DFT results

formula; system; functional; remark; result
substrate-free HfO2 film 6 cation layers thick, cut parallel to the (100) plane of the antipolar Pbca crystal; reference cell for hkl: 10.0 × 5.2 × 5.0 Å, adsorbate loading per face: 3 H2O per 26 Å²; PBEsol on r2SCAN+rVV10 geometries; "the same calculation in r2SCAN+rVV10 missed its lab check; the bare film is only metastable"; total-energy change on adsorption per H2O added to the pristine slab (negative if stabilizing) -1.365 eV
freestanding (101)-oriented Hf0.5Zr0.5O2 thin film 8 cation layers thick, cut from the ferroelectric orthorhombic Pca2_1 phase; polarization along c, alternating Hf and Zr planes, 2 F⁻ adsorbed on the positive surface and as many O replaced by F on the negative surface per 37 Å² cell; one-shot HSE06 on r2SCAN+rVV10 orbitals and geometries; "not checked against measurements; includes the effect of the field from its faces' net charge; the bare film is only metastable; it may have no barrier to the lower form; only metastable"; reaction energy per pair of surface charges added to the bare film, consuming HF and releasing H2O (negative = favorable) -2.470 eV